Computed values

amorphous SiO2 with 4.1 OH per nm², reaction [C4H9O3P]H* + Ru(EtCp)2 → [C4H9O3P]Ru(EtCp)* + EtCpH (Ru(EtCp)2 = bis(ethylcyclopentadienyl)ruthenium) at a full inhibitor layer of butylphosphonic acid (bound by BuPO3H2 + OH* → PC4H10O3* + H2O; 3.4 per nm²), 1.45 nm² cell by optB88-vdW//r²SCAN+rVV10 (remark: not checked against measurements; from a constrained structure, not a true saddle; one patch of a glass that a learned potential made; the slab has a lower form) -> transition-state energy (relative to the separated reactants) 1.68 eV, activation barrier (from the adsorbed state) 2.84 eV
bare W(110), reaction Hf(NMe2)4 → C8H23HfN4* + H* (by C-H scission; Hf(NMe2)4 = tetrakis(dimethylamido)hafnium) at a full inhibitor layer of 3-hexyne (bound by hexyne → C6H9* + ½ H2; 3.4 per nm²), less one molecule per cell,, 1.48 nm² cell by rev-vdW-DF2//r²SCAN+rVV10 (remark: not checked against measurements) -> transition-state energy (relative to the separated reactants) 0.07 eV, activation barrier (from the adsorbed state) 0.80 eV, shift of the transition-state energy by the inhibitor (inhibited less uninhibited surface, each at its best site) 3.11 eV, reaction energy (from the separated reactants to the adsorbed products) -0.52 eV
amorphous Si3N4, surface groups: 4.3 NH2/nm² + 4.3 NH/nm², reaction [C2H4S2]H* + HfCl4 → [C2H4S2]HfCl3* + HCl at a full inhibitor layer of 1,2-ethanedithiol (bound by ethanedithiol + NH2* → C2H5S2* + NH3; 3.4 per nm²), surface cell area 1.16 nm² by ωB97M-V//r²SCAN+rVV10 (remark: not checked against measurements; its edge-sharing tetrahedra may be unusually reactive; one patch of a glass that a learned potential made; the reference layer relaxed to a lower form; the slab has a lower form) -> transition-state energy (relative to the separated reactants) -0.13 eV, activation barrier (from the adsorbed state) 1.19 eV, reaction energy (from the separated reactants to the adsorbed products) -0.15 eV, reaction energy (from the separated reactants to the separated products) 0.03 eV
pristine Ru(0001), reaction [C4H10O3P]H* + Hf(NMe2)4 → [C4H10O3P]Hf(NMe2)3* + HNMe2 (Hf(NMe2)4 = tetrakis(dimethylamido)hafnium) at a full inhibitor layer of butylphosphonic acid (bound by BuPO3H2 → PC4H10O3* + ½ H2; 5.7 per nm²), surface cell area 1.57 nm² by optB88-vdW//r²SCAN+rVV10 (remark: not checked against measurements; a lower path may exist; from a constrained structure, not a true saddle; the reference layer relaxed to a lower form) -> transition-state energy (relative to the separated reactants) 5.11 eV, activation barrier (from the adsorbed state) 5.96 eV
a-Al2O3 slab with 7.2 surface OH per nm², reaction O-H* + MoCl5 → O-MoCl4* + HCl at a full inhibitor layer of hexafluoroacetylacetone (enol) (bound by Hhfac + OH* → C5HO2F6* + H2O; 2.7 per nm²), less one molecule per cell,, surface cell area 1.11 nm² by rev-vdW-DF2//r²SCAN+rVV10 (remark: not checked against measurements; one patch of a glass that a learned potential made; the slab has a lower form) -> transition-state energy (relative to the separated reactants) 0.05 eV, activation barrier (from the adsorbed state) 0.62 eV, shift of the transition-state energy by the inhibitor (inhibited less uninhibited surface, each at its best site) 1.06 eV, reaction energy (from the separated reactants to the adsorbed products) 0.01 eV, reaction energy (from the separated reactants to the separated products) -0.29 eV
pristine Mo(110), reaction Ru(tmm)(CO)3 → Ru(tmm)(CO)2* + CO* (Ru(tmm)(CO)3 = tricarbonyl(trimethylenemethane)ruthenium) at a full inhibitor layer of aniline (bound by aniline → C6H6N* + ½ H2; 2.6 per nm²), surface cell area 1.54 nm² by rev-vdW-DF2//r²SCAN+rVV10 (remark: not checked against measurements; from a constrained structure, not a true saddle; the inhibitors move aside, over an unknown barrier; the top may be a constrained point on the way into the layer) -> transition-state energy (relative to the separated reactants) 0.89 eV, activation barrier (from the adsorbed state) 1.32 eV, shift of the transition-state energy by the inhibitor (inhibited less uninhibited surface, each at its best site) 5.64 eV
non-crystalline SiOₓ of composition x = 1.75 (Si40O70 cell), reaction Si-O + HF → Si-F + H-O of one molecule with one Si-O bond, minimum over the sampled bonds of this type by r²SCAN on r²SCAN+rVV10 geometries (remark: barely checked against measurements; the glass is a bond-switching model; probably about 0.2 eV too low, to judge by coupled cluster on molecules) -> transition-state energy (relative to the free gas and the empty glass) 0.30 eV
a-HfO2 slab with 6.7 surface OH per nm², reaction Hf(NMe2)4 → HfC8H24N4(H)* (in which the surface's O-H bond parts, with what it took from the surface in brackets; Hf(NMe2)4 = tetrakis(dimethylamido)hafnium), surface cell area 1.19 nm² by rev-vdW-DF2//r²SCAN+rVV10 (remark: r2SCAN+rVV10 missed its lab check on barriers; from a constrained structure, not a true saddle; one patch of a glass that a learned potential made) -> transition-state energy (relative to the separated reactants) -1.87 eV
a-TiO2 slab with 4.1 surface OH per nm², reaction O-H* + HfCl4 → O-HfCl3* + HCl at a full inhibitor layer of trimethoxy(propyl)silane (bound by Si(nPr)(OMe)3 + H* → SiC5H13O2* + CH4O; 2.0 per nm²), surface cell area 1.46 nm² by rev-vdW-DF2//r²SCAN+rVV10 (remark: not checked against measurements; from a constrained structure, not a true saddle; one patch of a glass that a learned potential made; the top may be a constrained point on the way into the layer) -> transition-state energy (relative to the separated reactants) -0.30 eV, shift of the transition-state energy by the inhibitor (inhibited less uninhibited surface, each at its best site) 0.87 eV
pristine Cu(111), reaction [C2H5S]* + HfCl4 → Cl* + [C2H5S]HfCl3 at a full inhibitor layer of ethanethiol (bound by EtSH → C2H5S* + ½ H2; 6.1 per nm²), surface cell area 1.48 nm² by rev-vdW-DF2//r²SCAN+rVV10 (remark: not checked against measurements; a lower path may exist; the top may be a constrained point on the way into the layer) -> transition-state energy (relative to the separated reactants) 1.05 eV
bare TiN(100), reaction [C6H6N]* + MoOF4 → F* + [C6H6N]MoOF3* at a full inhibitor layer of aniline (bound by aniline → C6H6N* + ½ H2; 4.5 per nm²), 1.78 nm² cell by r²SCAN+rVV10 (remark: not checked against measurements; from a constrained structure, not a true saddle; the top may be a constrained point on the way into the layer) -> transition-state energy (relative to the separated reactants) 0.52 eV